crystal & space group & case & theory & remark & result \\
\hline
an isolated pair of neutral Sn and Bi atoms & - & lowest electronic state found, relative to the separate atoms & scalar-relativistic LDA & not checked against measurements & interaction energy (0.9 Å apart) 569.7 eV; interaction energy (1 Å apart) 360.5 eV; interaction energy (1.1 Å apart) 229.2 eV \\
IrAl & Pm-3m & free-standing 1.48 nm thick (110) film, 7 atomic layers, 300 K, current along [001] & PBEsol on rescaled r2SCAN geometries & not checked against measurements & ballistic conductance per width (Fermi level shifted by -0.2 eV) 12.5 G₀/nm; ballistic conductance per width (Fermi level shifted by -0.1 eV) 11.9 G₀/nm; ballistic conductance per width (Fermi level shifted by +0.1 eV) 10.7 G₀/nm; ballistic conductance per width (Fermi level shifted by +0.2 eV) 9.49 G₀/nm \\
α-cristobalite SiO$_2$(101) with a single-silanol density of 4.9 nm⁻² & - & band of the bend of OH bonded to Si (mixed with the Si-O stretch of OH bonded to Si; the lower in wavenumber of 2 such; 2 modes per cell) at the reacting site before the step O-H* + MoOCl4 → O-MoOCl3* + HCl, 1.6 nm² surface cell & rev-vdW-DF2 & not checked against measurements & infrared intensity (per cell, field normal to the surface) 180 km/mol \\
trigonal BaSi2 & P-3m1 & r2SCAN structure & r2SCAN + spin-orbit coupling & - & ballistic conductance per area (across the (0001) plane) 0.244 ×10¹⁵ S/m²; ballistic conductance per area (across the (10-10) plane) 0.281 ×10¹⁵ S/m²; ballistic conductance per area (across the (11-20) plane) 0.282 ×10¹⁵ S/m²; ballistic conductance per area (across the (10-11) plane) 0.265 ×10¹⁵ S/m² \\